Computed values

rev-vdW-DF2 predicts that the band of the umbrella of CH3 bonded to C (mixed with the wag of CH2 bonded to C and O; 3 modes per cell) at the reacting site after the step O-H* + Si(OEt)4 → O-Si(OEt)3* + EtOH on amorphous InGaZnO4 slab bearing 6.9 OH per square nanometer of surface (cell covering 1.2 square nanometres) (remark: such values missed their lab check in r2SCAN+rVV10; one small patch, and a learned potential made the glass; the product may have lower forms) has an intensity-weighted mean harmonic frequency of 1359 1/cm.
rev-vdW-DF2 predicts that adsorbed C2H5 on Al/Cu-terminated θ-CuAl2(101) (1.41 nm² of surface per periodic cell) (remark: not checked against measurements; the surface itself rearranges; may be far too high, as forms that rebuild the surface were set aside) has an average formation energy per adsorbate at a coverage of 8.5 nm⁻², relative to gas-phase CH4 and H2 of 1.55 eV.